DFT results

model SiOCH: methylated a-SiO$_2$, 2.8 Si-CH$_3$ nm⁻², 1.4 OH nm⁻², reaction O-H* + CoCp2 → O-Co(C5H5)* + CpH (CoCp2 = bis(cyclopentadienyl)cobalt), supercell area 1.45 nm², p$_{gas}$ = 10 Pa
functional: transition-state theory on rev-vdW-DF2//r2SCAN+rVV10
remark: this method missed its lab check on sticking probabilities; a spin crossing wasn't calculated; one patch of a glass that a learned potential made; the slab may have a lower form
Arrhenius activation energy of the surface reaction starting from the adsorbed state at 250 °C: 1.14 eV
log10 of the forward rate constant from the adsorbed state (s⁻¹) at 250 °C: 2.0
base-10 logarithm of the reverse rate coefficient in s⁻¹ at 250 °C: 6.8
log10 of the probability of reaction per gas-surface collision at 250 °C: -12.3